Calculated properties

| formula | space group | system | method | remark | result |
|---|---|---|---|---|---|
| Na₂HOBr | No. 11 | neutral missing H atom, 30-atom simulation cell | TM | - | total spin moment per cell 1 μB; highest spin magnetic moment among all atomic sites 0.710 μB |
| CoPdSb₂ | No. 164 | - | DFT (r2SCAN) | - | mean atomic volume 18.4 Å³ per atom |
| TaMoTe4 | Pmn21 | - | r2SCAN+SOC | doubtful: it includes the strain energy of another functional's geometry | formation energy -0.35 eV atom⁻¹ |
| PdAuIn₄ (101) surface | No. 123 | 11.1 Å slab | r2SCAN+D3(BJ)-ATM | - | theoretical band gap Eg 0.00 eV |
| Ti₅VAlC₃ | No. 160 | neutral Al on the vanadium site, 40-atom simulation cell | DFT (PBEsol) | - | electronic density of states near the Fermi level (within about 0.4 eV) 0.523 states/eV per atom; spin polarisation in the vicinity of the Fermi level -0.30 % |
| ThRuSi₃ | No. 107 | neutral H in an interstitial position, 25-atom simulation cell | DFT (PBEsol) | - | electronic density of states near the Fermi level (within about 0.4 eV) 0.385 states/eV per atom |
| Mo₃Ru₅ (11-20) surface | No. 187 | 5.5 Å slab | DFT (r2SCAN) | - | electronic density of states near the Fermi level (within about 0.2 eV) 1.081 states/eV per atom |
| Lu3Ni2PdPb3 | P-62m | - | DFT (PBEsol) | - | electronic density of states near the Fermi level (within about 0.4 eV) 0.444 states/eV per atom; formation energy referenced to the P-62m phases of LuNiPb and LuPdPb 27.87 meV/atom |